With DFT-r2SCAN, we obtain for MgSi(BO3)2 (R-3) an E_form of -2.78 eV per atom.
Calculations on Zr6RuAl2 (P-62m) with DFT-r2SCAN yield an average volume per atom of 20.6 Å³/atom.
Calculations on NiRuAl2(110) surface (Fm-3m) (nonmagnetic calculation) with DFT-r2SCAN yield an E_vac − EF of 4.91 eV.
Calculations on BePdSe2 (P42/mmc) (temperature: 300) with DFT-r2SCAN yield a phonon thermal conductivity along the c axis at 300 K from r2SCAN Boltzmann transport calculations of 17.52 W/mK.
Calculations on K3Ag (C2/m) with DFT-r2SCAN yield a net magnetization of 0.00 μ_B/atom.
With r2SCAN+rVV10, we obtain for the (100) surface of CuBe2AlTe4 (I-4) a surface energy per unit area of 1.05 J/m².
Calculations on Bi2TeS2 (R3m) with r2SCAN+rVV10 yield a max. principal κL (300 K, BTE, r2SCAN) of 2.11 W/mK.
With DFT-r2SCAN, we obtain for Zr4BeB7 (P-6m2) a density of 5.87 g/cc, an E_hull (compound itself excluded from the hull) of 5 meV atom⁻¹, an E_coh per atom of 6.79 eV per atom and a N(EF) of 0.16 per eV per atom.
Calculations on Pd8Zn9 (Immm) with DFT-r2SCAN yield an average volume per atom of 13.9 Å³/atom.
Calculations on BaSrCrMoO6 (F-43m) with DFT-r2SCAN yield an average volume per atom of 12.4 Å³/atom.
Calculations on BaMgMn2O6 (P-31m) with DFT-r2SCAN yield an average volume per atom of 13.4 Å³/atom.
Calculations on Ni3MnO4 (Pm-3m) (temperature: 300, grain: 20) with r2SCAN+U (remark: without scattering by spins) yield a maximum directional κL at 300 K from the r2SCAN+U phonon Boltzmann transport equation of 27.77 W/mK, an orientation-averaged κph at 300 K with all elements monoisotopic (Boltzmann transport, r2SCAN with a Hubbard U correction) of 28.24 W/mK, a κph,a (300 K, r2SCAN+U BTE) of 27.77 W/mK, a r2SCAN+U phonon thermal conductivity in the b direction at 300 K from the Boltzmann transport equation of 27.77 W/mK and a κL along c at 300 K (r2SCAN+U, phonon BTE) of 27.77 W/mK.